Simulation summary

Formula & Case & Theory & Remark & Result \\
\hline
an O vacancy near the interface of SiO2 on Si0.75Ge0.25(001) strained to Si & 0.4 Å into the amorphous SiO2 from interface 1, at a site bonded to 2 Si & HSE06 hybrid DFT & one site in one model; one charge is only metastable; this method missed its lab check & ε(+2/+1) − E$_{VBM}$, Si$_{0.75}$Ge$_{0.25}$ -0.03 eV; depth of the (+2/+1) level below the Si$_{0.75}$Ge$_{0.25}$ conduction band minimum 0.94 eV; thermodynamic transition level ε(+2/+1) relative to the valence band maximum of amorphous SiO$_{2}$ 3.74 eV; depth of the (+2/+1) defect level below the conduction band edge of amorphous SiO$_{2}$ 3.73 eV; ε(+2/0) − E$_{VBM}$, Si$_{0.75}$Ge$_{0.25}$ -1.40 eV; depth of the (+2/0) level below the Si$_{0.75}$Ge$_{0.25}$ conduction band minimum 2.31 eV \\
N on Si's site near the interface of pseudomorphic Si0.75Ge0.25 on Si(001) & depth 2.4 Å in Si$_{0.75}$Ge$_{0.25}$ from interface 1, 4 Si nearest neighbours & TASK & one site in one model; one charge is only metastable; the same calculation in HSE06 missed its lab check & ε(+1/0) − E$_{VBM}$, Si$_{0.75}$Ge$_{0.25}$ -0.11 eV \\
near-interface Ge vacancy, HfO$_{2}$/SiO$_{2}$ on (001) Si$_{0.75}$Ge$_{0.25}$ strained to the Si lattice & depth 1.7 Å in Si$_{0.75}$Ge$_{0.25}$ from interface 4, the lower (001) Si$_{0.75}$Ge$_{0.25}$ face in contact with SiO$_{2}$, bonded to 4 Si & HSE06 hybrid DFT & one site in one model; one charge is only metastable; the defect moves or rebonds away from this site; includes a wider rearrangement of the stack; this method missed its lab check & ε(-1/-2) − E$_{VBM}$, Si$_{0.75}$Ge$_{0.25}$ 1.20 eV; depth of the (-1/-2) level below the Si$_{0.75}$Ge$_{0.25}$ conduction band minimum -0.29 eV; thermodynamic transition level ε(-1/-2) relative to the valence band maximum of amorphous HfO$_{2}$ 4.70 eV; depth of the (-1/-2) defect level below the conduction band edge of amorphous HfO$_{2}$ 0.85 eV; thermodynamic transition level ε(-1/-2) relative to the valence band maximum of amorphous SiO$_{2}$ 5.27 eV; depth of the (-1/-2) defect level below the conduction band edge of amorphous SiO$_{2}$ 2.20 eV \\